Crystal & System & Method & Remark & Result \\
\hline
(11-20) 180° domain wall in wurtzite Zn$_{0.833}$Be$_{0.167}$O & the armchair inversion boundary, one random arrangement of 240 sites & r2SCAN on r2SCAN+rVV10 geometries & not checked against measurements & domain wall energy 217 mJ/m²; mean ΔE$_{DW}$,mig (flat wall, single step) 154 mJ/m² \\
(31-40) 180° domain wall in wurtzite CuBr & an IDB* with a kink every 3½ cells, whose step moves those kinks, at -3% biaxial strain across the polar axis & PBEsol & not checked against measurements; the cell's two walls may interact; the functionals may have ended in unlike forms of the wall; a lower form on the path isn't counted & domain wall energy -64.6 mJ/m² \\
the head-to-tail 90° domain wall on (011) in polar orthorhombic (Pca21) Hf0.5Zr0.5O2 & a twin that exchanges b and c, by the operation (a,c,-b), cations ordered in planes that alternate along a & HSE06 on r2SCAN+rVV10 geometries & not checked against measurements & domain wall energy 576.2 mJ/m²; domain-wall migration barrier for a one-step shift of the whole wall, with O staying in its cation tetrahedron 90.9 mJ/m² \\
(10-10) 180° domain wall in wurtzite Al$_{0.500}$Zn$_{0.250}$Hf$_{0.250}$N & the zigzag inversion boundary IDB*, one random arrangement of 216 sites & LDA on r2SCAN+rVV10 geometries & not checked against measurements & domain wall energy 174 mJ/m²; mean ΔE$_{DW}$,mig (flat wall, single step) 253 mJ/m² \\
the 180° domain wall on (110) in polar orthorhombic (Pca21) ZrO2 & a twin that exchanges a and b, by the operation (b,a,-c) & r2SCAN+rVV10 & not checked against measurements & domain wall energy 497.6 mJ/m²; domain-wall migration barrier for a one-step shift of the whole wall, with O staying in its cation tetrahedron 37.8 mJ/m²; cross-wall polarization change (O staying in its cation tetrahedron) 107.4 μC/cm²; dilation across the domain wall 5 pm \\
the 180° domain wall on (010) in polar orthorhombic (Pca21) Hf0.857Y0.071Nb0.071O2 & with the tetragonal pattern reversed and the polar layers in register, which is locally Pbca, one random arrangement of 168 sites & r2SCAN on r2SCAN+rVV10 geometries & not checked against measurements & domain wall energy -33 mJ/m²; mean barrier to shift the flat wall by one step, oxygen-through-cation-plane path 277 mJ/m² \\
the 180° domain wall on (10-10) in wurtzite CuI & the zigzag inversion boundary IDB* & HSE06 on r2SCAN+rVV10 geometries & not checked against measurements; the functionals may have ended in unlike forms of the wall; a lower form on the path isn't counted & domain wall energy 126.4 mJ/m² \\